Simulation summary

Calculations on a (110)-oriented surface of PdAsSe (space group P213, #198) (t_film = 4.3 Å) with DFT (r2SCAN) yield a computed band gap of 0.2 eV.
With DFT (LDA), we obtain for TiZrGeSi3 (space group C2, #5) a D(E) averaged from about 0.2 eV below to about 0.2 eV above EF of 0.347 states/eV per atom.